Crystal	Space group	Method	Result
tetragonal YMnCoB2	I-4m2, no. 119	r2SCAN + spin-orbit coupling	orbital contribution to the Mn magnetic moment with spins oriented along the c axis 0.018 μB; local orbital moment on Mn for spin quantisation along the a axis 0.010 μB
monoclinic VNi2Pt8	C2/m, no. 12	r2SCAN + spin-orbit coupling	Ni orbital magnetic moment (spin quantization axis along b) 0.020 μB; V orbital moment for magnetization along [0.43 0 1] 0.084 μB; Ni orbital moment for magnetization along [0.43 0 1] 0.026 μB